First-principles data

r2SCAN gives Ni migration by the interstitial mechanism in θ-Al2O3 (C2/m) (path: the lowest for long-range travel along one line, charge +2) (remark: a rival form or path lies close; the supercell may bias an open shell's anisotropy; not checked against measurements) an energy barrier to migration with the cell volume changed hydrostatically by -1.5% of 0.616 eV, an energy barrier to migration with the cell volume changed hydrostatically by +1.5% of 0.575 eV, a migration energy at +2% biaxial strain in the (001) plane of 0.390 eV, a migration energy at -1% strain under uniaxial stress along [100] of 0.632 eV and a migration energy at +1% strain under uniaxial stress along [100] of 0.569 eV.